DFT results

Task: estimate the HSE06 result for Cd2ZnSe2S (Imm2) (temperature: 300).
Answer: HSE06 lattice thermal conductivity κ_lat in the c direction at 300 K from the phonon Boltzmann equation 7.75 W/m-K

Q: What does HSE06 give for CoScTe (F-43m) (temperature: 300)?
A: The HSE06 lattice thermal conductivity κ_lat in the c direction at 300 K from the phonon Boltzmann equation is 16.81 W/m-K.

Q: What does HSE06 give for Be4WO7 (F-43m) (temperature: 300)?
A: The HSE06 lattice thermal conductivity κ_lat in the c direction at 300 K from the phonon Boltzmann equation is 39.95 W/m-K.

Q: What does HSE06 give for Zn2Pd3O8 (C2/m) (temperature: 300)?
A: The HSE06 lattice thermal conductivity κ_lat in the c direction at 300 K from the phonon Boltzmann equation is 16.06 W/m-K.